When the (110) surface of Y4ScS4 in I4/m (11.9 Å film) is calculated with DFT-PBEsol, the mean density of states in a window of roughly ±0.2 eV centred on EF is 0.666 states/eV per atom. We ran DFT-PBEsol on a (100) slab of tetragonal SrScAs in P4/nmm (d_slab = 6.4 Å) and found that its mean density of states in a window of roughly ±0.2 eV centred on EF is 0.854 states/eV per atom.